GGA-PBE run on NaCl-type lithium hydride, neutral V_Li, 54-atom simulation cell, Li-rich chemical potentials finished: defect formation enthalpy ΔHf = 3.11 eV
r²SCAN run on GaAlP2 (Pmn21, No. 31), neutral V_P (next to 1 Al and 3 Ga), biaxially strained by +1.5% in the (001) plane, supercell of 32 atoms, pure-element chemical potentials (remark: doubtful: it includes the strain energy of another functional's geometry) finished: defect formation enthalpy ΔHf = 4.18 eV
MACE-MPA-0 (machine-learned potential) run on HfTiNbN3 (I4mm), neutral N vacancy (next to 4 Hf, 1 Nb and 1 Ti), 30-atom cell, from the pure elements finished: defect formation enthalpy ΔHf = 2.81 eV
PET-MAD-S 1.6 (machine-learned potential) run on ZrSn3S8 (R-3m, No. 166), neutral V_Sn, 24-atom supercell, referenced to the pure elements finished: defect formation enthalpy ΔHf = 2.95 eV